rutile cell of 16 TiO2 formula units with 1 Ti replaced with Ba and 1 O atom removed, lowest in energy of the arrangements tried, relaxed to σ_ij = 0, P1 space group, indexed on the ideal rutile cell with a ≤ b by DFT-PBEsol (remark: not checked against measurements; the rutile cell is partly reconstructed; the rutile cell can't hold a distortion that may lower it; the cell is polar, so this may be a frozen ferroelectric's response; undoped rutile TiO2 comes out much too soft; includes local shifts around the defects) -> ionic polarization calculated from formal charges 38.9 μC/cm²